| formula | system | functional | remark | Be 1s BE shift referenced to the beryllium-on-zirconium defect with charge -2 [eV] |
|---|---|---|---|---|
| baddeleyite (ZrO2) | beryllium substitutional on zirconium (Be_Zr), charge 0, atom: Be with 3 O at 1.54 to 1.61 Å and 1 Zr at 2.79 Å, part of the defect | HSE06 ΔSCF on r²SCAN geometries | such values missed their lab check, which had only other elements; metastable, as the same atoms form a lower defect | 0.82 |